AlH(CH₃)₂ on Al/Sc-terminated Al₃Sc(111) with 5.2 preadsorbed I atoms/nm², simulation cell of 1.16 nm² in the surface plane; rev-vdW-DF2 (remark: an adsorbed state may be short-lived); shortest bond from adsorbate Al to surface Sc: 3.41 Å; shortest bond from adsorbate H to surface Sc: 2.12 Å; longest Al-C bond length within the adsorbate: 1.97 Å; Al-H bond length within the adsorbate: 1.81 Å